| Formula | Space group | System | Theory | Result |
|---|---|---|---|---|
| Rh₂CuSe₄ | I4₁/amd, #141 | - | r2SCAN+SOC | DOS near EF (about ±0.4 eV) 0.438 states/eV per atom |
| NaGeSiN₃ | Cm, #8 | - | GGA-PBE | V/N 11.7 Å3/atom |
| InGaO₃ | R3̄, #148 | (0001) slab, d_slab = 9.4 Å | GGA-PBEsol | electron affinity (EA) 4.55 eV |
| CdS | - | (112̄0)-oriented film, around 8 Å in thickness | HSE03 | ionisation energy 6.63 eV |